With ωB97M-V/SMD//B3LYP-D4 with no outer waters, we obtain for aqueous [Si(C3H2O4)2(OH)2]²⁻ (octahedral, singlet, ligand bound by 4 carboxyl O; ligand, in any protonation state: malonate) an intrinsic atomic orbital charge on Si of 1.81 e, a mean intrinsic atomic orbital charge per malonate ligand of -1.34 e, a mean intrinsic atomic orbital charge per hydroxide ligand of -0.57 e and an intrinsic atomic orbital charge on the most positive H of 0.390 e.